First-principles data

When SrIrIn6 (Pmma, no. 51) is calculated with vdW-DF3-opt2, the average DOS within approximately ±0.4 eV of the Fermi level is 0.342 states/eV per atom.
We ran r²SCAN on a neutral Sn vacancy (next to 6 In and 6 Sn) in In4Sn5 (I4/mmm, no. 139) (27-atom cell) and found that its average DOS within approximately ±0.4 eV of the Fermi level is 0.467 states/eV per atom.
When Mg2Pt3Pd8 (P-1, no. 2) is calculated with r2SCAN+SOC, the average DOS within approximately ±0.4 eV of the Fermi level is 0.995 states/eV per atom.
We ran r²SCAN on CoIr3 (Pm-3m, no. 221) and found that its average DOS within approximately ±0.4 eV of the Fermi level is 1.378 states/eV per atom.
We ran optB86b-vdW on a neutral Ni-on-Si antisite (next to 5 Ni, 2 Ru and 6 Si) in RuNi3Si4 (R3, no. 146) (32-atom cell) and found that its average DOS within approximately ±0.4 eV of the Fermi level is 0.320 states/eV per atom.
We ran WC on a neutral Sn vacancy in Co3BSn (Pm-3m, no. 221) (35-atom cell) and found that its average DOS within approximately ±0.4 eV of the Fermi level is 0.958 states/eV per atom, its electron spin polarization in an energy window around E_F is -12.24 %, its M_tot per cell is 3.293 μB and its largest local magnetic moment (spin contribution) is 0.262 μB.
When Fe6Co (R-3m, no. 166) is calculated with HSE03, the average DOS within approximately ±0.4 eV of the Fermi level is 0.475 states/eV per atom, the electron spin polarization in an energy window around E_F is -54.53 % and the largest local magnetic moment (spin contribution) is 3.010 μB.
When Mo at the Mn position in MnPt4PdAs (P4/mmm, no. 123) (1 in 4) is calculated with r²SCAN, the average DOS within approximately ±0.4 eV of the Fermi level is 0.377 states/eV per atom, the electron spin polarization in an energy window around E_F is 19.27 %, the M_tot per cell is 15.41 μB and the largest local magnetic moment (spin contribution) is 4.357 μB.
We ran GGA-PBEsol on a neutral B vacancy in perovskite-type ScRh3B (35-atom cell) and found that its average DOS within approximately ±0.4 eV of the Fermi level is 0.633 states/eV per atom.
When Hf5ZrVN7 (R3m, no. 160) is calculated with r²SCAN (remark: not the ground state; doubtful), the average DOS within approximately ±0.4 eV of the Fermi level is 0.393 states/eV per atom.
When Y8Ge5Sn (I-4, no. 82) is calculated with r2SCAN+SOC, the average DOS within approximately ±0.4 eV of the Fermi level is 0.386 states/eV per atom.
We ran r2SCAN+D3(BJ) on I at the Te position (next to 1 Mo and 2 Ta) in TaMo3Se6Te2 (P1, no. 1) (1 in 4) and found that its average DOS within approximately ±0.4 eV of the Fermi level is 0.215 states/eV per atom.